Calculations on WO2Cl adsorbed on W(110) with detailed balance with unit sticking on RPBE//rev-vdW-DF2 (remark: the same calculation in rev-vdW-DF2 missed its lab check on binding energies) yield a log10 of the desorption rate constant in s⁻¹ (200 °C) of -22.5, a log10 of the desorption rate constant in s⁻¹ (300 °C) of -15.4 and a log10 of the desorption rate constant in s⁻¹ (400 °C) of -10.4.
With r²SCAN+rVV10, we obtain for the ligand transfer O* + TiF4 → O-TiF3* + F*, which hands F to a top In atom (originally bonded to 5 O) on bare bixbyite In2O3(111) (1.78 nm² cell) a Bader charge of the reacting In atom at the transition state of 1.93 e, a Bader charge of the reacting O atom at the transition state of -1.21 e, a Bader charge of the reacting Ti atom at the transition state of 2.38 e and a Bader charge of the reacting F atom at the transition state of -0.80 e.
With PBEsol, we obtain for Ca-doped polar orthorhombic ZrO2 (Pca2₁) with Ca on 3.12% of cation sites and charge-compensating vacancies on 1.56% of O sites ((001) film biaxially strained by -3%, one Zr31CaO63 SQS, P reversal in 32 f.u., lowest path found, path unconstrained) (remark: not checked against measurements; the path passes a structure below both polar states) a switching barrier of 19.4 meV per formula unit.
With CCSD(T)//ωB97X-D3(BJ), we obtain for the gas-phase dissociative ionization e⁻ + GaMe(iBu) → GaMe + iBu⁺ (rearranged) + 2 e⁻ (remark: not checked against measurements) a thermochemical threshold energy at 0 K of 7.86 eV.
Calculations on amorphous Cu50Ta50 with one Cu atom replaced by Mg (averaged over sites) with RPBE on r²SCAN geometries (remark: not checked against measurements; a learned potential made the glass; only 2 sites gave a value) yield a substitution energy (against bulk Mg and bulk Cu) of 0.73 eV.
Calculations on a C atom (bonded to 3 H and N; one of 8 alike) of intact adsorbed Hf(NMe2)4 on bare Al(111) slab (coverage = 0.91/nm2) with r²SCAN on r²SCAN+rVV10 geometries (remark: the hole is probably overscreened in this small cell) yield a Bader charge of C (with the core hole, counting its charge) of -0.81 e and an adsorbate's gain of Bader electrons with the core hole (which overstates the charge transfer) of 0.51.
Calculations on antipolar orthorhombic (Pbca) Hf0.5Zr0.5O2 with Al on 6.25% of the cation sites and compensating vacancies on 1.56% of the O sites (clamped to the polar phase's (001) plane at +3% biaxial strain, in its own lowest orientation, one quasi-random Hf15Zr15Al2O63 cell) with r²SCAN+rVV10 yield an effective coordination number of O of 3.3 and a mean bond length of O of 2.136 Å.
Calculations on B(O) in tetragonal barium titanate [P4mm] (at the 1b Wyckoff position with 2 Ti nearest neighbours, average distance 2.05 Å) with G₀W₀@r²SCAN + r²SCAN relaxation energies (remark: the perfect host is probably unstable at 0 K; not converged with the cell's size; a charge may not be stable; the host's gap is unsure; not checked against measurements) yield a transition level above valence band (-2/-3) of 3.25 eV.
With transition-state theory on HSE06-D3(BJ)//r²SCAN+rVV10, we obtain for the reaction Ru(C6H6)(chd) → Ru(C6H6)* + chd (Ru(C6H6)(chd) = (benzene)(1,3-cyclohexadiene)ruthenium) on amorphous TiO2 with 4.1 OH/nm² (cell footprint 1.46 nm², gas pressure set to 10 Pa) (remark: r2SCAN+rVV10 missed its lab check on sticking probabilities; a higher saddle may lie on the way; a lower path may exist; an upper limit; its electronic state is in doubt; one patch of a glass that a learned potential made; other bonds change too; with estimated vibrations) a log10 of the net rate per site in s⁻¹, ignoring competing reactions (150 °C) of -11.3, a log10 of the net rate per site in s⁻¹, ignoring competing reactions (250 °C) of -8.3, a log10 of the net rate per site in s⁻¹, ignoring competing reactions (350 °C) of -6.6 and a log10 of the net rate per site in s⁻¹, ignoring competing reactions (450 °C) of -5.4.
Calculations on the reaction [C6H5S]* + HfCl4 → Cl* + [C6H5S]HfCl3 at a full inhibitor layer of benzenethiol (bound by PhSH + NH2* → C6H5S* + NH3; 3.4 per nm²), less one molecule per cell, on amorphous Si3N4 surface with 4.3 NH2 nm⁻² and 4.3 NH nm⁻² (1.16 nm² supercell) with ωB97M-V//r²SCAN+rVV10 (remark: not checked against measurements; an unconfirmed saddle; its edge-sharing tetrahedra may be unusually reactive; one patch of a glass that a learned potential made; the slab has a lower form) yield a transition-state energy (relative to the separated reactants) of 0.37 eV and an activation barrier (from the adsorbed state) of 1.87 eV.
Calculations on the gas-phase oxidative addition Ru(C2H5)Cp(CO) + HCl → RuH(C2H5)CpCl(CO) with ωB97M-V//ωB97X-D3(BJ) (remark: this method missed its lab check on transition metals' reaction enthalpies; a species has a lower, rearranged form) yield a reaction enthalpy at 298 K of -36.8 kJ/mol, a Gibbs energy of reaction at 100 °C and 1 bar of 17.9 kJ/mol, a Gibbs energy of reaction at 200 °C and 1 bar of 32.7 kJ/mol, a Gibbs energy of reaction at 300 °C and 1 bar of 47.5 kJ/mol and a Gibbs energy of reaction at 400 °C and 1 bar of 62.1 kJ/mol.
With r²SCAN + T-matrix and Boltzmann transport, we obtain for Y(B) in cubic boron arsenide (neutral, Y relaxed off-center, resembling a vacancy-interstitial pair) (remark: this method missed its lab check) a threshold defect concentration (lowering the lattice thermal conductivity at 300 K by 10%) of 2.9e+17 cm⁻³ and a threshold defect concentration (lowering the lattice thermal conductivity at 300 K by 50%) of 2.9e+18 cm⁻³.
With PBEsol, we obtain for the manganese impurity atom on the (100) facet of copper [Fm-3m] (Mn incorporated in the step-edge row by replacing one Cu, Mn–Mn spacing 7.6 Å along the step, steps running along [011] between 11.4 Å terraces on non-reconstructed vicinal (9 -1 1)) a magnetic moment of Mn of 4.0 μB.
With LAK + Landauer transport, we obtain for the Mo-Mo contact between bcc (110) faces with interfacial F at 12.5 at/nm² (bottom-to-top order, close-packed directions parallel) (remark: the same calculation in r2SCAN missed its lab check on sharp joins of pure metals; an idealized interface; a lower structure may exist) a specific resistance of 1.42 fΩ m², a mean electron reflection probability of 61.3 % and a Landauer conductance per area of 0.4318 ×10¹⁵ S/m².
With transition-state theory with Eckart tunneling on PBE0-D3(BJ)//ωB97X-D3(BJ), we obtain for the gas-phase conversion of Pt(CH2CHCH2)2 to Pt(CH2CHCH2)(NH2NH) via protonolysis by N2H4 with release of CH3CHCH2 (remark: the same calculation in ωB97M-V missed its lab check on rates) a log10 of the rate constant in cm³ molecule⁻¹ s⁻¹ (100 °C, high-pressure limit) of -20.9, a log10 of the rate constant in cm³ molecule⁻¹ s⁻¹ (200 °C, high-pressure limit) of -19.5, a log10 of the rate constant in cm³ molecule⁻¹ s⁻¹ (300 °C, high-pressure limit) of -18.5 and a log10 of the rate constant in cm³ molecule⁻¹ s⁻¹ (400 °C, high-pressure limit) of -17.8.
With rev-vdW-DF2, we obtain for the reaction CH2C(O)CHCHC(CC)CC* → CH2C(O)CHCC(CC)CC* + H* on Ru(10-11) a C-H distance in the transition state (breaking bond) of 1.61 Å, a magnitude of the transition state's imaginary frequency (rigid slab) of 889 cm-1, a net Bader charge on the adsorbate in the transition state of -2.17 e and a zero-point correction to the forward barrier of -0.16 eV.